DFT results

[r2SCAN+rVV10] Q³ α-cristobalite SiO₂(101) surface (4.9 SiOH nm⁻²), band of the O-H stretch of OH bonded to Hf (the 2nd highest in wavenumber of 3 such; one mode per cell) at the reacting site before the step Hf-O-H* + SiMe3(NMe2) → Hf-O-SiMe3* + HNMe2 (earlier: HfCl4 binds at O-H and loses Cl as HCl, then H2O replaces the grafted group's Cl with OH, releasing HCl (three times)), 1.6 nm² cell: bond length averaged over the stretching bonds = 0.959 Å, Cartesian spring constant between the bonded atoms along the internuclear axis = 51.2 eV/Å²